Calculated properties

formula & space group & method & remark & net moment [μB/atom] \\
\hline
hexagonal CaPdIn & P$\bar{6}$2m, No. 189 & r2SCAN & - & 0.0 \\
β-Zn2V2O7 & C2/m & PBEsol & - & 0.0 \\
SrCu11 & I41/amd & r2SCAN & - & 0.0 \\
trigonal Ca$_2$VO$_3$ & P$\bar{3}$m1, No. 164 & r2SCAN+U & - & 0.0 \\
K5BaTaP4 & Cc & HSE06 & - & 0.0 \\
triclinic Sr$_3$ZnGa$_8$(SeO$_3$)$_{16}$ & P1, No. 1 & HSE06 & - & 0.0 \\
monoclinic Sc$_5$O$_2$ & C2/m, No. 12 & r2SCAN & - & 0.0 \\
monoclinic PdSi$_{31}$B$_{16}$P$_{16}$ & C2, No. 5 & r2SCAN & - & 0.0 \\
tetragonal FeAlSn & I4mm, No. 107 & r2SCAN & - & 0.0 \\
monoclinic RuAsS & P2$_1$, No. 4 & r2SCAN+rVV10 & - & 0.0 \\
tetragonal BaHfN$_2$ & P4/nmm, No. 129 & r2SCAN & - & 0.0 \\
orthorhombic BaMn$_2$O$_3$ & Immm, No. 71 & PBEsol & - & 0.0 \\
monoclinic Pd$_5$Si$_2$ & C2/c, No. 15 & r2SCAN & - & 0.0 \\
monoclinic Ca$_3$MgTi$_8$F$_{40}$ & Cm, No. 8 & PBE0 & - & 0.0 \\
trigonal HoCuSeS & P3m1, No. 156 & r2SCAN+rVV10 & 4f moments left out & 0.0 \\
simple cubic barium bismuthate & - & r2SCAN & - & 0.0 \\